ruthenium thermal ALD on the Ru(0001) surface by alternating Ru(CO)5 and O3 pulses, doses: 10 Pa for 2 s then 100 Pa for 10 s, with 5 s purges by a mean-field microkinetic model on r²SCAN+rVV10//rev-vdW-DF2 (worse than guessing on published processes) (remark: this model missed its lab check; the model has no sink for the precursor's carbon, so any that stays limits growth; no sign that the precursor is stable) → maximum deposition temperature within the ALD window, scanned from 50 to 400 °C 75 °C
thermal ALD of Rh on Rh(211) from Rh(acac)3, then NH3, doses: 10 Pa for 2 s then 100 Pa for 10 s, with 5 s purges, acac: acetylacetonate by a mean-field microkinetic model on optB88-vdW//rev-vdW-DF2 (worse than guessing on published processes) (remark: this model missed its lab check; every site acts as a step edge in the model; the model has no sink for the precursor's carbon, so any that stays limits growth; no sign that the precursor is stable; saturation is unsure, as dense layers rebuild the surface) → maximum deposition temperature within the ALD window, scanned from 50 to 400 °C 400 °C